PBEsol run on CaY₂Ru in P4/mmm, #123 finished: bulk modulus = 49 GPa
r²SCAN+D3(BJ) run on BiSbSSe₂ in P2/m, #10 finished: bulk modulus = 35 GPa
PET-MAD-S 1.6 (machine-learned potential) run on ordered Zn₀.₅Cd₁.₅GePbAs₄ in C2, #5 finished: bulk modulus = 57 GPa
MACE-MPA-0 (machine-learned potential) run on Fe₂Co₅Ge in Pbam, #55 finished: bulk modulus = 189 GPa
PBEsol run on RhCu₂In in I4̄m2, #119 finished: bulk modulus = 165 GPa
PBEsol run on Rh₅NiAl₄ in P4/mmm, #123 finished: bulk modulus = 217 GPa
EAM (force field) run on Cu₃Al₄ in R3m, #160 finished: bulk modulus = 142 GPa
PBEsol run on Fe5Ga3 in Cmmm finished: bulk modulus = 170 GPa
MACE-MPA-0 (machine-learned potential) run on Zr₆O₃N in R3, #146 finished: bulk modulus = 194 GPa
PET-OMat-S (machine-learned potential) run on ordered Fe₃Ga₀.₂Al₀.₈ in P4/mmm, #123 finished: bulk modulus = 127 GPa
PET-OMAD-S (machine-learned potential) run on ScHfZrAl3 in Imm2 finished: bulk modulus = 93 GPa
SevenNet-0 (machine-learned potential) run on ordered CsRu₂As₀.₅P₁.₅ in Amm2, #38 finished: bulk modulus = 46 GPa
EAM (force field) run on Fe₂Pd₈Ag in C2/m, #12 finished: bulk modulus = 185 GPa
r²SCAN+D3(BJ) run on Ca₂HfThBr₁₂ in Pmm2, #25 finished: bulk modulus = 24 GPa
PET-MAD-S 1.6 (machine-learned potential) run on TaW6 in R-3 finished: bulk modulus = 221 GPa
r2SCAN run on Sc₆Ru₄Ir in Imm2, #44 finished: bulk modulus = 128 GPa
PET-MAD-S 1.6 (machine-learned potential) run on Sc₄AgCu₂Ga in R3̄m, #166 finished: bulk modulus = 83 GPa
r2SCAN run on half-Heusler HfIrAs finished: bulk modulus = 178 GPa
PET-OMat-S+D3(BJ) (machine-learned potential) run on Bi₂In₂Ga₂Se₉ in C2/m, #12 finished: bulk modulus = 38 GPa
PBEsol run on In₃P₂As in Cc, #9 finished: bulk modulus = 64 GPa
EAM (force field) run on CoPdNi5 in R3m finished: bulk modulus = 169 GPa
PET-OMat-S (machine-learned potential) run on Au₂Ag₇ in P6̄2m, #189 finished: bulk modulus = 96 GPa
PET-OMat-S (machine-learned potential) run on Co₃In₂O₈ in C2/m, #12 finished: bulk modulus = 165 GPa
PBEsol run on ZrTi2In5 in I4/mmm finished: bulk modulus = 97 GPa